According to LDA, MoHf3N4 [Pmn2_1] (+2.4% uniaxial strain along [001]) has a lattice constant a of 5.678 Å, a lattice constant b of 5.927 Å, a lattice constant c of 5.280 Å, a density of 12.85 g/cm³, a mean distance to the nearest neighbour of 2.211 Å and a shortest distance from Mo to its first shell of neighbours of 2.199 Å.
According to PBE+U, PZT 50/50 [Amm2] has a hole mass (harmonic mean over directions) of 0.553 m_e.
According to r2SCAN, CaCu2O2 [I41/amd] (+1.6% uniaxial strain along [110], other dimensions held) has a mean distance to the nearest neighbour of 1.936 Å, a shortest distance from Ca to its first shell of neighbours of 2.286 Å and a longest distance from Ca to its first shell of neighbours of 2.286 Å.
According to SevenNet-l3i5 (machine-learned potential), Nb3TaSe8 [P2/m] has a shear modulus (Hill average) of 42.79 GPa and a Young's modulus (Hill average) of 107.6 GPa.